{"compound": "CuSe2", "space_group": "Pnnm", "system": "r2SCAN structure, axes c < a < b", "method": "DFT-r2SCAN", "ballistic conductance per area (across the (111) plane) [×10¹⁵ S/m²]": 0.563}
{"compound": "ScRhSi2", "space_group": "Pnma", "system": "r2SCAN-optimized geometry with lattice parameters b < a < c", "method": "LAK", "ballistic conductance per area (across the (001) plane) [×10¹⁵ S/m²]": 0.0924, "ballistic conductance per area (across the (100) plane) [×10¹⁵ S/m²]": 0.182, "ballistic conductance per area (across the (010) plane) [×10¹⁵ S/m²]": 0.270, "ballistic conductance per area (across the (110) plane) [×10¹⁵ S/m²]": 0.256, "ballistic conductance per area (across the (101) plane) [×10¹⁵ S/m²]": 0.163, "ballistic conductance per area (across the (011) plane) [×10¹⁵ S/m²]": 0.251}
{"compound": "Ta4AlC3", "space_group": "P63/mmc", "system": "r2SCAN-relaxed structure", "method": "LAK", "ballistic conductance per area (across the (0001) plane) [×10¹⁵ S/m²]": 0.400, "ballistic conductance per area (across the (10-10) plane) [×10¹⁵ S/m²]": 0.483, "ballistic conductance per area (across the (11-20) plane) [×10¹⁵ S/m²]": 0.490, "ballistic conductance per area (across the (10-11) plane) [×10¹⁵ S/m²]": 0.482}
{"compound": "BaPtCd2", "space_group": "Cmcm", "system": "crystal structure from r2SCAN, cell edges a, c, b in order of increasing length", "method": "DFT-HSE06", "ballistic conductance per area (across the (001) plane) [×10¹⁵ S/m²]": 0.401, "ballistic conductance per area (across the (100) plane) [×10¹⁵ S/m²]": 0.450, "ballistic conductance per area (across the (010) plane) [×10¹⁵ S/m²]": 0.272, "ballistic conductance per area (across the (110) plane) [×10¹⁵ S/m²]": 0.437, "ballistic conductance per area (across the (101) plane) [×10¹⁵ S/m²]": 0.447, "ballistic conductance per area (across the (011) plane) [×10¹⁵ S/m²]": 0.381}
{"compound": "Ni5Al3", "space_group": "Cmmm", "system": "with lattice parameters ordered a < b", "method": "RPBE", "remark": "not checked against measurements", "ballistic conductance per area (across the (111) plane) [×10¹⁵ S/m²]": 0.602, "ballistic conductance per area (mean over all planes) [×10¹⁵ S/m²]": 0.580}
{"compound": "TiPtSi", "space_group": "Pnma", "system": "r2SCAN-optimized geometry with lattice parameters b < a < c", "method": "LAK", "ballistic conductance per area (across the (001) plane) [×10¹⁵ S/m²]": 0.0784, "ballistic conductance per area (across the (100) plane) [×10¹⁵ S/m²]": 0.0630, "ballistic conductance per area (across the (010) plane) [×10¹⁵ S/m²]": 0.0874, "ballistic conductance per area (across the (110) plane) [×10¹⁵ S/m²]": 0.0831, "ballistic conductance per area (across the (101) plane) [×10¹⁵ S/m²]": 0.0677, "ballistic conductance per area (across the (011) plane) [×10¹⁵ S/m²]": 0.0858}
{"compound": "Heusler LiIrGa2", "method": "r2SCAN + spin-orbit coupling", "remark": "not checked against measurements", "ballistic conductance per area (across the (001) plane) [×10¹⁵ S/m²]": 0.859, "ballistic conductance per area (across the (110) plane) [×10¹⁵ S/m²]": 0.857, "ballistic conductance per area (across the (111) plane) [×10¹⁵ S/m²]": 0.869, "ballistic conductance per area (mean over all planes) [×10¹⁵ S/m²]": 0.863}
{"compound": "weberite-type Ag2Te2O7", "system": "crystal structure from r2SCAN, cell edges a, c, b in order of increasing length", "method": "DFT-r2SCAN", "remark": "its Fermi surface is small, so slight doping could change this greatly; it has a gap, or nearly one, in some functional, so may be no metal", "ballistic conductance per area (across the (111) plane) [×10¹⁵ S/m²]": 0.0257}
{"compound": "Y2Ni3Si5", "space_group": "Ibam", "system": "r2SCAN cell and atomic positions, with b > a > c", "method": "DFT-r2SCAN", "ballistic conductance per area (across the (001) plane) [×10¹⁵ S/m²]": 0.354, "ballistic conductance per area (across the (100) plane) [×10¹⁵ S/m²]": 0.244, "ballistic conductance per area (across the (010) plane) [×10¹⁵ S/m²]": 0.319, "ballistic conductance per area (across the (110) plane) [×10¹⁵ S/m²]": 0.281, "ballistic conductance per area (across the (101) plane) [×10¹⁵ S/m²]": 0.327, "ballistic conductance per area (across the (011) plane) [×10¹⁵ S/m²]": 0.354}
{"compound": "ZrNiSi", "space_group": "Pnma", "system": "r2SCAN-optimized geometry with lattice parameters b < a < c", "method": "LAK", "ballistic conductance per area (across the (111) plane) [×10¹⁵ S/m²]": 0.0814}
{"compound": "MgNi6Ge6", "space_group": "P6/mmm", "system": "r2SCAN-relaxed structure", "method": "LAK", "ballistic conductance per area (across the (0001) plane) [×10¹⁵ S/m²]": 0.742, "ballistic conductance per area (across the (10-10) plane) [×10¹⁵ S/m²]": 0.425, "ballistic conductance per area (across the (11-20) plane) [×10¹⁵ S/m²]": 0.428, "ballistic conductance per area (across the (10-11) plane) [×10¹⁵ S/m²]": 0.527}
{"compound": "Ba7Al4Ge9", "space_group": "Fmm2", "system": "r2SCAN cell and atomic positions, with b > a > c", "method": "DFT-HSE06", "ballistic conductance per area (across the (001) plane) [×10¹⁵ S/m²]": 0.178, "ballistic conductance per area (across the (100) plane) [×10¹⁵ S/m²]": 0.0719, "ballistic conductance per area (across the (010) plane) [×10¹⁵ S/m²]": 0.0841, "ballistic conductance per area (across the (110) plane) [×10¹⁵ S/m²]": 0.0777, "ballistic conductance per area (across the (101) plane) [×10¹⁵ S/m²]": 0.146, "ballistic conductance per area (across the (011) plane) [×10¹⁵ S/m²]": 0.171}
{"compound": "NiAs-type CuSn", "system": "r2SCAN-relaxed structure", "method": "r2SCAN + spin-orbit coupling", "ballistic conductance per area (across the (0001) plane) [×10¹⁵ S/m²]": 0.800, "ballistic conductance per area (across the (10-10) plane) [×10¹⁵ S/m²]": 0.836, "ballistic conductance per area (across the (11-20) plane) [×10¹⁵ S/m²]": 0.838, "ballistic conductance per area (across the (10-11) plane) [×10¹⁵ S/m²]": 0.809}
{"compound": "LiCa2Si3", "space_group": "Pnnm", "system": "r2SCAN cell and atomic positions, with b > a > c", "method": "DFT-r2SCAN", "ballistic conductance per area (across the (111) plane) [×10¹⁵ S/m²]": 0.263}
{"compound": "C15 LaOs2", "system": "r2SCAN-relaxed structure", "method": "DFT-PBEsol", "ballistic conductance per area (across the (001) plane) [×10¹⁵ S/m²]": 0.701, "ballistic conductance per area (across the (110) plane) [×10¹⁵ S/m²]": 0.693, "ballistic conductance per area (across the (111) plane) [×10¹⁵ S/m²]": 0.695}
{"compound": "LuNiC2", "space_group": "Amm2", "method": "r2SCAN + spin-orbit coupling", "remark": "not checked against measurements; the lattice has imaginary phonons at 295 K in one or more functionals", "ballistic conductance per area (across the (111) plane) [×10¹⁵ S/m²]": 0.432, "ballistic conductance per area (mean over all planes) [×10¹⁵ S/m²]": 0.356}
{"compound": "Cu2Sb", "space_group": "P4/nmm", "system": "r2SCAN-relaxed structure", "method": "DFT-PBEsol", "ballistic conductance per area (across the (001) plane) [×10¹⁵ S/m²]": 0.601, "ballistic conductance per area (across the (100) plane) [×10¹⁵ S/m²]": 0.703, "ballistic conductance per area (across the (110) plane) [×10¹⁵ S/m²]": 0.688, "ballistic conductance per area (across the (101) plane) [×10¹⁵ S/m²]": 0.666, "ballistic conductance per area (across the (111) plane) [×10¹⁵ S/m²]": 0.670}
{"compound": "BaAg5", "space_group": "P6/mmm", "method": "LAK", "remark": "not checked against measurements", "ballistic conductance per area (across the (0001) plane) [×10¹⁵ S/m²]": 0.676, "ballistic conductance per area (across the (10-10) plane) [×10¹⁵ S/m²]": 0.372, "ballistic conductance per area (across the (11-20) plane) [×10¹⁵ S/m²]": 0.392, "ballistic conductance per area (across the (10-11) plane) [×10¹⁵ S/m²]": 0.580, "ballistic conductance per area (mean over all planes) [×10¹⁵ S/m²]": 0.499}
{"compound": "RhSi", "space_group": "Pnma", "system": "r2SCAN-optimized geometry with lattice parameters b < a < c", "method": "DFT-r2SCAN", "ballistic conductance per area (across the (001) plane) [×10¹⁵ S/m²]": 0.241, "ballistic conductance per area (across the (100) plane) [×10¹⁵ S/m²]": 0.118, "ballistic conductance per area (across the (010) plane) [×10¹⁵ S/m²]": 0.378, "ballistic conductance per area (across the (110) plane) [×10¹⁵ S/m²]": 0.334, "ballistic conductance per area (across the (101) plane) [×10¹⁵ S/m²]": 0.179, "ballistic conductance per area (across the (011) plane) [×10¹⁵ S/m²]": 0.360}
{"compound": "LuRh3B2", "space_group": "P6/mmm", "method": "LAK", "remark": "not checked against measurements", "ballistic conductance per area (across the (0001) plane) [×10¹⁵ S/m²]": 0.978, "ballistic conductance per area (across the (10-10) plane) [×10¹⁵ S/m²]": 0.320, "ballistic conductance per area (across the (11-20) plane) [×10¹⁵ S/m²]": 0.325, "ballistic conductance per area (across the (10-11) plane) [×10¹⁵ S/m²]": 0.834, "ballistic conductance per area (mean over all planes) [×10¹⁵ S/m²]": 0.596}
{"compound": "Cr3Si-type Nb3Sb", "system": "r2SCAN-relaxed structure", "method": "LAK", "ballistic conductance per area (across the (001) plane) [×10¹⁵ S/m²]": 0.224, "ballistic conductance per area (across the (110) plane) [×10¹⁵ S/m²]": 0.234, "ballistic conductance per area (across the (111) plane) [×10¹⁵ S/m²]": 0.243}
{"compound": "ScBe5", "space_group": "P6/mmm", "system": "r2SCAN-relaxed structure", "method": "DFT-r2SCAN", "ballistic conductance per area (across the (0001) plane) [×10¹⁵ S/m²]": 0.584, "ballistic conductance per area (across the (10-10) plane) [×10¹⁵ S/m²]": 0.600, "ballistic conductance per area (across the (11-20) plane) [×10¹⁵ S/m²]": 0.624, "ballistic conductance per area (across the (10-11) plane) [×10¹⁵ S/m²]": 0.657}
{"compound": "LaTe3", "space_group": "Cmcm", "system": "crystal structure from r2SCAN, cell edges a, c, b in order of increasing length", "method": "DFT-HSE06", "remark": "without dispersion, so weakly bound layers or chains may lie too far apart", "ballistic conductance per area (across the (111) plane) [×10¹⁵ S/m²]": 0.388}
{"compound": "TaPd", "space_group": "P4/nmm", "system": "r2SCAN structure", "method": "DFT-r2SCAN", "ballistic conductance per area (across the (001) plane) [×10¹⁵ S/m²]": 0.446, "ballistic conductance per area (across the (100) plane) [×10¹⁵ S/m²]": 0.717, "ballistic conductance per area (across the (110) plane) [×10¹⁵ S/m²]": 0.676, "ballistic conductance per area (across the (101) plane) [×10¹⁵ S/m²]": 0.661, "ballistic conductance per area (across the (111) plane) [×10¹⁵ S/m²]": 0.658}